Simulation summary

| formula | space group | method | magnetic moment per atom [μ_B/atom] |
|---|---|---|---|
| Y3Mg2N4Cl | P-3m1, no. 164 | r²SCAN | 0.00 |
| KCrV3O5 | Pm, no. 6 | r²SCAN+U | 0.00 |
| Mn2CrHf2N5 | Cmc21 | r²SCAN+rVV10 | 0.00 |
| ReCoBe4 | F-43m, no. 216 | PBE | 0.19 |